First-principles data

[r2SCAN meta-GGA] monoclinic Al2Au2SeTe3 (C2, monoclinic): mean distance between the gold site and the 4 closest atoms = 2.724 Å
[DFT (PBEsol)] monoclinic HgAu2SiSTe3 (Cm, monoclinic): mean distance between the gold site and the 4 closest atoms = 2.680 Å